Computed values

We ran PBEsol ΔSCF on r2SCAN+rVV10 geometries on a surface W atom (bonded to O and 10 W, and to C of the adsorbate; 1.1 Å below the adsorbate-free surface's top heavy atom; one of 2 alike) beside the adsorbed product of the step AlMe3 → AlMe2* + Me* on (110) surface of tungsten with a 2×1 superstructure of oxygen in threefold hollows at half-monolayer coverage (adsorption density 0.88 nm⁻²) (remark: its lab check passed, but had no case like this; the product may have lower forms) and found that its core-level W 4f7/2 binding energy (from the Fermi level, calibrated to one measured line) is 31.55 eV and its core-level W 4f7/2 binding-energy shift (relative to the substrate's own line) is 0.16 eV.
We ran r2SCAN ΔSCF on a W atom (bonded to 2 O at 2.05 to 2.07 Å and 6 W at 2.69 to 3.23 Å; bonded to the added O; in the electrode's outer plane that the polarization points towards) at interstitial O (1.9 Å into the orthorhombic Hf0.5Zr0.5O2 from the electrode's outer plane that the polarization points towards) in a stack of W(001)/o-Hf0.5Zr0.5O2/W(001) capacitor with an excess of 6.0 O/nm² (remark: atoms' shifts narrowly missed their lab check; one small model of the interface; the stack has a lower, rebuilt form; includes a wider rearrangement of the stack) and found that its core-level W 4f7/2 binding energy (from the Fermi level, calibrated to one measured line) is 31.43 eV and its core-level W 4f binding-energy shift (relative to the mean line inside the electrode without the defect) is 0.45 eV.